formula & symmetry & system & method & remark & largest on-site spin moment [Bohr magnetons] \\
\hline
NaErO2 & R-3m, #166 & - & DFT-PBEsol & - & 2.862 \\
melilite-type Ba2CuGe2O7 & - & (100)-oriented surface, 12.7 Å film & SOGGA & - & 0.563 \\
Li4SrBi2 & R-3m, #166 & neutral Bi monovacancy, 49-atom cell & DFT-HSE06 & - & 0.011 \\
SrNiF4 & Cmc2_1, #36 & (010)-oriented surface, 14.3 Å film & DFT-r2SCAN & not the ground state & 1.755 \\
double perovskite In2MnNiO6 & - & (010)-oriented surface, 10.6 Å film & DFT-PBEsol & - & 2.650 \\
V2Cr2GaSe8 & Imm2, #44 & (110)-oriented surface, 10.1 Å film & r2SCAN+rVV10 & - & 2.996 \\
TiV2Se6 & C2/m, #12 & nanosheet, 2 layers & HISS & doubtful: the cells may be in different spin or electronic states, so their differences needn't come from the stated change & 1.827 \\
ZnVO3 & Pnma & (001) surface, 10.1 Å film & DFT-HSE06 & - & 0.923 \\
Hf3MnN & Cmcm, #63 & (110)-oriented surface, 12.4 Å film & HISS & - & 4.410 \\
RbCrSe2 & P-3m1, #164 & (11-20)-oriented surface, 5.7 Å film & mBEEF & - & 3.431 \\
FeF2 & C2/m & (110) surface, 3.7 Å film & HISS & not the ground state & 3.591 \\
Cu2CoBr4 & I-42m, #121 & (101)-oriented surface, 14.8 Å film & DFT-PBEsol & - & 2.239 \\